Computed values

ordered CdS0.5Te0.25Se0.25 in P1, No. 1 was studied in DFT-r2SCAN, where its heat of formation equals -0.70 eV/atom.